Compound	Space group	System	Theory	Remark	Result
hexagonal Ca$_3$TaCAs$_2$	P-6m2	-	PBEsol	-	volume 22.2 Å³/atom
Si3GeN4SeO	P1	+1.5% biaxial strain in the (100) plane	CHGNet 0.3.0+D3(BJ) (machine-learned potential)	-	energy relative to the unstrained cell 3.444 meV/atom; mean in-plane stress, positive in tension 2.816 GPa
monoclinic VW$_3$MoC$_4$N	Cm	-	r²SCAN	-	calculated band gap 0.00 eV
PbBr$_2$	-	two-dimensional crystal	PBEsol	-	mean in-plane Young's modulus of the sheet 14.11 N/m
trigonal TiS$_2$	P-3m1	-	PBE+D3(BJ)	-	lowest optical phonon at the zone centre (negative if imaginary) 169.3 cm⁻¹
PdWS3Se	P3m1	-	rev-vdW-DF2	-	density 6.756 g/cm³; mean distance to the nearest neighbour 2.433 Å; lattice constant a 3.390 Å; lattice constant c 11.50 Å; mean distance from the Pd site to its 6 nearest neighbours 2.431 Å
B2 HfPt	-	-	MACE-MPA-0 (machine-learned potential)	without LO-TO splitting	top optical phonon 64 cm-1
cubic HfTa$_3$C$_4$	Pm-3m	external pressure of 7.5 GPa	PET-OMAD-S (machine-learned potential)	-	lowest optical phonon at the zone centre (negative if imaginary) 123.9 cm⁻¹
rhombohedral HfZr$_3$S$_8$	R-3m	-	r²SCAN	-	calculated band gap 0.21 eV
GeSb$_2$SeTe$_3$	-	two-dimensional crystal, ε$_{biax}$ = +2.4% in plane	PBEsol	doubtful	work function 5.18 eV
rhombohedral Al$_4$C$_3$	-	+3% biaxial (0001) strain at constant perpendicular cell length	PBEsol	-	energy relative to the unstrained cell 26.67 meV/atom; mean in-plane stress, positive in tension 11.60 GPa
TiN	Fm-3m	on the lattice of HfN	LDA	-	density of states within about 0.2 eV of the Fermi level 0.517 states/eV per atom; mean Fermi velocity 6.028 10⁵ m/s
trigonal La$_2$YAl$_3$O$_9$	P-3m1	uniaxial ε_[11-20] = +1.6%, ε$_⊥$ = 0	PBE	-	hole mass (harmonic mean over directions) 0.887 m_e; energy relative to the unstrained cell 3.164 meV/atom; uniaxial stress, positive in tension 5.736 GPa
Ba2LaNbO6	C2/m	-	PBEsol	-	energy of formation -3.15 eV/atom
Hf2PtNiSn2	R3m	-0.75% biaxial strain in the (0001) plane	PBEsol	-	volume 19.5 Å³/atom
CuPt-type InGaAs$_2$	-	-	LDA	-	volume 24.9 Å³/atom